{"formula": "K3AlSe3", "sg": "P21/c", "xc": "DFT (r2SCAN)", "formation energy [eV per atom]": -1.40}
{"formula": "GaGeTe (gallium germanium telluride)", "sg": "R-3m", "xc": "r2SCAN+rVV10", "formation energy [eV per atom]": -0.28}